Computed values

## ZrP2 (space group Pnma), -1% uniaxial strain along [010]
MACE-MPA-0 (machine-learned potential) results
E(ε) − E(0): 1.056 meV atom⁻¹
tension-positive uniaxial stress: -2.079 GPa

## orthorhombic InBi (indium bismuthide) (space group Immm, orthorhombic), -0.5% [100] uniaxial strain
MACE-MPA-0 (machine-learned potential) results
E(ε) − E(0): 0.115 meV atom⁻¹
tension-positive uniaxial stress: -0.244 GPa

## monoclinic Ta3NbO10 (space group Pm, monoclinic), biaxially strained by -1.6% in the (001) plane
PET-MAD-S 1.6 (machine-learned potential) results
E(ε) − E(0): 6.992 meV atom⁻¹
average in-plane stress (σxx + σyy)/2 (tensile > 0): -5.651 GPa

## cubic lithium antimonide, biaxially strained by +2.4% in the (111) plane
MACE-MPA-0 (machine-learned potential) results
E(ε) − E(0): 6.055 meV atom⁻¹
average in-plane stress (σxx + σyy)/2 (tensile > 0): 2.183 GPa

## ScZnInO4 (space group R3m), +0.5% biaxial strain in the (0001) plane
DFT (PBEsol) results
E(ε) − E(0): 0.549 meV atom⁻¹
average in-plane stress (σxx + σyy)/2 (tensile > 0): 1.584 GPa

## CuPt-type InGaAs2, biaxially strained by +3.6% in the (0001) plane
PET-OMat-S (machine-learned potential) results
E(ε) − E(0): 23.32 meV atom⁻¹
average in-plane stress (σxx + σyy)/2 (tensile > 0): 3.625 GPa

## ZrBeSi (space group P63/mmc), -3% biaxial strain in the (11-20) plane, other dimensions held
DFT-LDA results
E(ε) − E(0): 32.19 meV atom⁻¹
average in-plane stress (σxx + σyy)/2 (tensile > 0): -13.18 GPa

## MgZn5O6 (space group P3m1), +2% uniaxial strain along [1-100], other dimensions held
r2SCAN meta-GGA results
E(ε) − E(0): 2.832 meV atom⁻¹
tension-positive uniaxial stress: 4.071 GPa